DFT results

bare TiN (100) substrate, surface Ti atom (bonded to 5 N, and to N of the adsorbate; level with the adsorbate-free surface's top heavy atom; one of 2 alike) beside intact adsorbed Zr(NMe2)4, areal coverage of 0.86 per square nanometer
functional: RPBE ΔSCF on r2SCAN+rVV10 geometries
remark: its lab check passed, but had no case like this; its calibration, in a metal, may not carry over
Ti 2p3/2 binding energy (referenced to the Fermi level, calibrated to one measured line): 454.90 eV

bare C54-TiSi2(001), surface Ti atom (bonded to 8 Si, and to N of the adsorbate; 0.1 Å below the adsorbate-free surface's top heavy atom) beside adsorbed atomic N, coverage 0.64 per nm²
functional: PBEsol ΔSCF on r2SCAN+rVV10 geometries
remark: its lab check passed, but had no case like this; the thin slab distorts; the surface is metastable, as it has a lower form; its calibration, in a metal, may not carry over
Ti 2p3/2 binding energy (referenced to the Fermi level, calibrated to one measured line): 453.86 eV

TiN(001)/m-ZrO$_{2}$(010)/TiN(001) stack with 5.5 extra O atoms per nm², Ti atom (bonded to 1 O at 1.97 Å and 5 N at 2.08 to 2.18 Å; 4.2 Å from the defect's centre; in the electrode's outer plane) at H on O's site (2.0 Å into the monoclinic ZrO2(010) from the electrode's outer plane) in a stack
functional: PBEsol ΔSCF on r2SCAN geometries
remark: atoms' shifts narrowly missed their lab check; one small model of the interface; includes a wider rearrangement of the stack; atoms move off their sites
Ti 2p3/2 binding energy relative to the Fermi level, calibrated to one measured line: 456.15 eV
ΔE$_{B}$(Ti 2p) relative to the electrode-interior average without the defect: 0.66 eV
initial-state component of the Ti 2p binding-energy shift, referenced to the average peak position inside the electrode in the defect-free structure: 0.62 eV
Ti 2p final-state shift vs. the mean peak position in the electrode interior in the absence of the defect: 0.04 eV

amorphous HfO2 between TiN(001) electrodes with 5.2 more O per nm², Ti atom (bonded to 4 N at 2.02 to 2.20 Å and 2 O at 2.07 to 2.23 Å; 2.2 Å from the defect's centre; in the electrode's outer plane) at an N vacancy (in the electrode's outer plane) in a stack
functional: r2SCAN ΔSCF
remark: atoms' shifts narrowly missed their lab check; one small model of the interface; the stack has a lower, rebuilt form; atoms move off their sites
Ti 2p3/2 binding energy relative to the Fermi level, calibrated to one measured line: 456.00 eV
ΔE$_{B}$(Ti 2p) relative to the electrode-interior average without the defect: 0.94 eV

bare anatase TiO2(101), surface Ti atom (bonded to 5 O, and to Cl of the adsorbate; 0.4 Å below the adsorbate-free surface's top heavy atom) beside reacted SiMe3Cl (split into C3H9Si (on O) and Cl (on Ti)), coverage 0.86 per nm²
functional: r2SCAN ΔSCF on r2SCAN+rVV10 geometries
remark: its lab check passed, but had no case like this; its calibration, in a metal, may not carry over; other products may be lower; less sure for a transition metal in a compound
Ti 2p3/2 core ionization energy (relative to the vacuum level of the surface with no adsorbate, calibrated using one experimental peak): 463.32 eV